Calculated properties

- ordered Sn0.75Si0.25 (space group Pmma, no. 51): r2SCAN+SOC V/N 31 Å^3/atom
- ScSbSe3 (space group P2_1/m, no. 11): r2SCAN+D3(BJ) mh* (harmonic average over directions) 0.580 m_e